Compound  Symmetry  System  Method  Remark  Substitutional energy [eV]
Co₂Ga₂Ge  P-3m1  silicon dopant on a gallium site, substituted fraction x = 1/12  r2SCAN+rVV10+SOC  doubtful: it includes the strain energy of another functional's geometry  -0.23
MnGaGe  P4/nmm  aluminum dopant on a germanium site, substituted fraction x = 1/8  r²SCAN  doubtful: the cells may be in different spin or electronic states, so their differences needn't come from the stated change  -0.04
2H-niobium(IV) sulfide  -  arsenic dopant on a sulfur site, substituted fraction x = 1/16  SevenNet-l3i5 (machine-learned potential)  doubtful: it includes the strain energy of another functional's geometry  1.80
β-zirconium monosilicide  -  bismuth dopant on a silicon site, substituted fraction x = 1/12  PBEsol  -  2.99
Ca₄TiN₄  P-1  tantalum dopant on a titanium site, substituted fraction x = 1/4  HSE06  doubtful: it includes the strain energy of another functional's geometry  0.88
PtPd₁₂In₃  P4/mmm  cadmium dopant on an indium site (site 1 of 2), substituted fraction x = 1/6  r²SCAN  -  0.79
Mg4Ir2GeSi  P-6m2  As substituting for Ge, 1 in 4  LDA  doubtful: it includes the strain energy of another functional's geometry  0.08
Ca₂RuAg₃O₆  C2/m  zinc dopant on a silver site (3-fold site), substituted fraction x = 1/9  PBEsol  not the ground state  -1.49
Sc₂GeSe₄  R3m  bromine dopant on a selenium site (site 1 of 4), substituted fraction x = 1/16  MS-PBEl  doubtful: it includes the strain energy of another functional's geometry  0.20
Ca₃Pd₄Al₄  I-42m  zinc dopant on a palladium site, substituted fraction x = 1/12  MACE-MPA-0 (machine-learned potential)  -  1.20
In₃Se₄  R-3m  lutetium dopant on an indium site (6-fold site), substituted fraction x = 1/12  SevenNet-l3i5 (machine-learned potential)  doubtful: it includes the strain energy of another functional's geometry  -3.09
Hg₅ZnSeTe₅  P1  bismuth dopant on a tellurium site (site 4 of 5), substituted fraction x = 1/15  HSE06  doubtful: it includes the strain energy of another functional's geometry  1.71